formula & space group & theory & mean atomic volume [A^3/atom] \\
\hline
orthorhombic PtAl$_{5}$ & Cmmm & r²SCAN & 15.3 \\
triclinic BaSrCeBiO$_{6}$ & P$\bar{1}$ & r2SCAN+rVV10 & 16.2 \\
Pb2P2S6 & P21/c & r2SCAN+rVV10 & 23.2 \\
trigonal Cs$_{2}$PaF$_{6}$ & P$\bar{3}$m1 & r2SCAN+rVV10 & 20.3 \\
CdSbP & P3m1 & optB86b-vdW & 23.2 \\
Fe2IrSi & F-43m & r²SCAN & 12.2 \\
PrZn2Ga2 & I4/mmm & r²SCAN & 19.0 \\
SrIn2Se4 & Fddd & r2SCAN+rVV10 & 29.1 \\
rhombohedral In$_{2}$(CN$_{2}$)$_{3}$ & R$\bar{3}$c & HSE06 & 14.2 \\
monoclinic Na$_{6}$Hf$_{2}$O$_{7}$ & C2/c & r²SCAN & 12.6 \\
Ru5Si3 & Pbam & r²SCAN & 12.9 \\
Sr4CaO5 & I4/m & r²SCAN & 16.5 \\
ScMg2Ge2 & P-3m1 & r²SCAN & 21.2 \\
tetragonal Dy$_{3}$BiO$_{4}$Cl$_{4}$ & P4mm & r2SCAN+rVV10 & 17.0 \\
monoclinic Sr$_{2}$Ge$_{3}$O$_{8}$ & C2/m & r²SCAN & 12.6 \\
PrAu9Zn3 & No. 12 & r²SCAN & 18.0 \\